Calculated properties

Sc15VRu8OsPt7(0001) in R3m
functional: r²SCAN
surface energy: 2.02 J/m2

ZrIn2 in I41/amd, (118) surface
functional: r²SCAN
surface energy: 1.06 J/m2

Y3Pt2Ge3(041) in Cmcm
functional: r²SCAN
surface energy: 1.21 J/m2

LiSbTe2(01-11) in P-3m1
functional: r2SCAN+rVV10
surface energy: 0.39 J/m2

Bi2W3O12 in P63, (10-12) surface
functional: r2SCAN+U+rVV10
remark: may be polar
surface energy: 0.82 J/m2

half-Heusler SmPtSb(100)
functional: r²SCAN
surface energy: 1.11 J/m2

Sr2ZnO3 in Immm, (211) surface
functional: r²SCAN
surface energy: 1.00 J/m2

RuIr3O8(010) in Immm
functional: r²SCAN
surface energy: 1.69 J/m2

Mo2O5F2 in P1, (01-3) surface
functional: r2SCAN+U+rVV10
remark: may be polar
surface energy: 0.31 J/m2

LaAl3 in Cmcm, (131) surface
functional: r²SCAN
surface energy: 0.98 J/m2

Zr3Pt2CuIn2Sb in I-4m2, (001) surface
functional: r²SCAN
surface energy: 1.87 J/m2

Cs2Ge2SiO7(001) in C2, another cut
functional: r2SCAN+rVV10
remark: may be polar
surface energy: 1.69 J/m2